According to DFT (PBE), Eu3STe2 (space group #164) has a Hill shear modulus of 26.99 GPa, a Young's modulus (Voigt–Reuss–Hill average) of 65.59 GPa, a second-order elastic constant C11 of 70.72 GPa, a second-order elastic constant C12 of 17.37 GPa, a second-order elastic constant C13 of 26.18 GPa and a second-order elastic constant C33 of 64.57 GPa.
According to HSE06@PBE, layered α-LiAlO2 (uniaxial [0001] strain of +1%, laterally clamped) has a calculated energy band gap of 8.27 eV.
According to B3LYP, InN has a calculated minimum direct band gap of 1.117 eV. Measurements on InN (P63mc) find a band gap of 0.7 eV (approximate).
According to PET-MAD-S 1.6 (machine-learned potential), SiIn (space group #119) has a volume of 21.1 Å^3/atom.